compound, symmetry, method, result
La3MgBi5, P63/mcm, r2SCAN+rVV10, interband ε2 (3 eV) 16; interband ε2 (5 eV) 7.7
Ta2V2C3, C2/m, r2SCAN, interband ε2 (3 eV) 16; interband ε2 (5 eV) 11
Ca2ScRh7P3, I-4m2, r2SCAN, interband ε2 (0.5 eV) 82; interband ε2 (0.75 eV) 55; interband ε2 (1 eV) 35; interband ε2 (1.25 eV) 31; interband ε2 (1.5 eV) 24; interband ε2 (2 eV) 19
SrAu4Te, F-43m, r2SCAN, interband ε2 (0.5 eV) 11; interband ε2 (0.75 eV) 13; interband ε2 (1 eV) 18; interband ε2 (1.25 eV) 18; interband ε2 (1.5 eV) 17; interband ε2 (2 eV) 30
NiZn2, Cmcm, r2SCAN, interband ε2 (3 eV) 19; interband ε2 (5 eV) 9.2
Sr2NiPd3Sn4, P-4m2, r2SCAN, interband ε2 (0.5 eV) 44; interband ε2 (0.75 eV) 57; interband ε2 (1 eV) 32; interband ε2 (1.25 eV) 26; interband ε2 (1.5 eV) 17; interband ε2 (2 eV) 10
monoclinic TaS3, -, r2SCAN+rVV10, interband ε2 (0.5 eV) 1.0; interband ε2 (0.75 eV) 2.4; interband ε2 (1 eV) 2.9; interband ε2 (1.25 eV) 3.5; interband ε2 (1.5 eV) 2.8; interband ε2 (2 eV) 2.7
CaPt3P, P4/nmm, r2SCAN, interband ε2 (0.5 eV) 22; interband ε2 (0.75 eV) 30; interband ε2 (1 eV) 26; interband ε2 (1.25 eV) 26; interband ε2 (1.5 eV) 28; interband ε2 (2 eV) 24
Ni2In9, P2/m, r2SCAN, interband ε2 (3 eV) 11; interband ε2 (5 eV) 3.2
NiRh2Pt, P4/mmm, r2SCAN, interband ε2 (3 eV) 13; interband ε2 (5 eV) 4.6
Sr2Ag4Al3, Fmmm, r2SCAN, interband ε2 (3 eV) 8.0; interband ε2 (5 eV) 4.3
Ti10Ge3As3, P-62m, r2SCAN, interband ε2 (0.5 eV) 63; interband ε2 (0.75 eV) 38; interband ε2 (1 eV) 33; interband ε2 (1.25 eV) 31; interband ε2 (1.5 eV) 29; interband ε2 (2 eV) 16
Hf3V8W, P3m1, r2SCAN, interband ε2 (0.5 eV) 106; interband ε2 (0.75 eV) 64; interband ε2 (1 eV) 45; interband ε2 (1.25 eV) 39; interband ε2 (1.5 eV) 38; interband ε2 (2 eV) 33
Ti2GeN, P6_3/mmc, r2SCAN, interband ε2 (3 eV) 13; interband ε2 (5 eV) 8.9
LaNi4Sn2, I4/mcm, r2SCAN, interband ε2 (0.5 eV) 57; interband ε2 (0.75 eV) 36; interband ε2 (1 eV) 26; interband ε2 (1.25 eV) 25; interband ε2 (1.5 eV) 22; interband ε2 (2 eV) 14
Y3Rh2Cu, P-3m1, r2SCAN, interband ε2 (3 eV) 8.0; interband ε2 (5 eV) 10